crystal & space group & method & energy of formation [eV per atom] \\
\hline
RuGa2Al6 & P-62m & AM05 & -0.2 \\